Compound & System & Method & Remark & Quadrupole coupling C_Q of ¹¹⁵In [MHz] & Field-gradient asymmetry η \\
\hline
low-density a-InGaZnO4 model with ρ = 5.24 g·cm⁻³ & In atom (bonded to 6 O at 2.10 to 2.31 Å), undefected host, quenched structure no. 3 & r²SCAN & such values missed their lab check, which had only other elements; a learned potential made the glass & -154 & 0.17 \\